First-principles data

a-InGaZnO (In:Ga:Zn = 2:1:2), O atom (neighbours Zn at 2.01 Å (which has 4 O), Zn at 2.03 Å (4 O), In at 2.14 Å (5 O), In at 2.31 Å (4 O); 2.43 Å from the defect) at an O vacancy (charge 0; the missing O was bonded to 3 In and 1 Ga; nearest metals Ga at 1.6 Å, In at 1.9 Å, In at 2.4 Å, In at 2.4 Å and Ga at 3.5 Å) by r2SCAN meta-GGA (remark: such values missed their lab check; a learned potential made the glass) => quadrupole coupling C_Q of ¹⁷O -3.25 MHz, field-gradient asymmetry η 0.23
amorphous InGaZnO4, O atom (bonded to 1 In, 1 Ga and 1 Zn; 3.10 Å from the defect) at interstitial H (charge -1; as H on metal; nearest metals In at 1.8 Å, In at 1.9 Å, Ga at 3.1 Å, Ga at 3.2 Å and Zn at 3.4 Å) by r2SCAN meta-GGA (remark: such values missed their lab check; a learned potential made the glass; usually not the lowest form at this charge; includes a lasting rearrangement of the glass; the sign means little, as η is near 1) => quadrupole coupling C_Q of ¹⁷O 5.18 MHz, field-gradient asymmetry η 0.90
amorphous In-Ga-Zn oxide (In:Ga:Zn = 1:3:2), O atom (of a hydroxyl; neighbours Ga at 1.91 Å (which has 4 O), Ga at 1.95 Å (4 O); H at 0.993 Å; 0.99 Å from the defect) at interstitial H (charge +1; as a hydroxyl; nearest metals Ga at 2.4 Å, Ga at 2.5 Å, Ga at 2.5 Å, Ga at 2.7 Å and In at 3.2 Å) by LAK on r2SCAN geometries (remark: such values missed their lab check; a learned potential made the glass) => quadrupole coupling C_Q of ¹⁷O 6.40 MHz, field-gradient asymmetry η 0.44
a-InGaZnO (In:Ga:Zn = 5:1:3), O atom (bonded to 2 In and 1 Zn; to 3 In and 1 Zn without the defect; 2.37 Å from the defect) at an O vacancy (charge 0; the missing O was bonded to 3 In and 1 Ga; nearest metals In at 2.0 Å, In at 2.1 Å, In at 2.3 Å, Ga at 2.6 Å and In at 3.5 Å) by LAK on r2SCAN geometries (remark: such values missed their lab check; a learned potential made the glass; it may ionize in a larger cell) => quadrupole coupling C_Q of ¹⁷O 4.36 MHz